Crystal, Functional, Remark, Distance to the nearest Si atom (at its lowest site) [Å], Height above the clean surface's outermost atom (at its lowest site) [Å], Bader charge (at its lowest site) [e], Magnitude of its Hirshfeld spin moment (at its lowest site) [μB]
single W adatom on Si-substituted Ta(110) (Si in 1/4 of the top layer), r²SCAN+rVV10, "the adatom is metastable, as it's lower once it enters or rearranges the surface; the added element's arrangement is assumed", 2.42, 1.33, -0.66, 0.00
single adsorbed Cu atom on Cu(100) surface-alloyed with Si to 25% of the top layer, r²SCAN+rVV10, the added element's arrangement is assumed, 2.26, 1.45, -0.11, 0.00
single Si adatom on bare C54-TiSi2(001), r²SCAN+rVV10, "the thin slab distorts; the surface is metastable, as it has a lower form", 2.29, 1.62, -0.10, 0.00
single iridium adatom on the silicon (100)-(2×1) surface with one chlorine atom bonded to every dimer atom, r²SCAN+rVV10, "the adatom is metastable, as it's lower once it enters or rearranges the surface; it lies within the top layers, so is no ordinary adatom", 2.32, -2.28, -1.80, 0.26
single adsorbed Ir atom on Ir(111) surface-alloyed with Si to 25% of the top layer, r²SCAN+rVV10, the program warned about an electronic state; the added element's arrangement is assumed, 2.22, 1.43, -0.67, 0.39